Simulation summary

When L10 IrTa is calculated with HSE06, the density of states N(E) averaged over approximately EF ± 0.2 eV is 0.606 states/eV per atom, the average Fermi velocity is 7.499 10⁵ m/s, the GH is 119.5 GPa, the VRH Young's modulus is 316.9 GPa, the elastic stiffness constant C11 is 473.6 GPa and the elastic stiffness constant C12 is 207.5 GPa.
We ran r²SCAN on Ru5GeSi4 in P4/mmm and found that its intrinsic resistivity at 300 K is 5.3 μΩ cm.
When hexagonal tungsten mononitride in P6̄2m, no. 189 (cell parameters taken from TaN) is calculated with r²SCAN, the density of states N(E) averaged over approximately EF ± 0.2 eV is 0.908 states/eV per atom, the Drude plasma energy ħω_p averaged over directions is 4.895 eV, the basal-plane Drude plasma energy ħω_p is 4.906 eV, the ωp ∥ c is 4.874 eV, the (ρλ)_avg over directions is 8.253 10⁻¹⁶ Ω m² and the resistivity–mean free path product in the basal plane is 9.339 10⁻¹⁶ Ω m².
We ran rMS-RPBEl on cubic Cs₃TeO₄F in P4̄3m, no. 215 and found that its ΔEf is -1.61 eV/atom.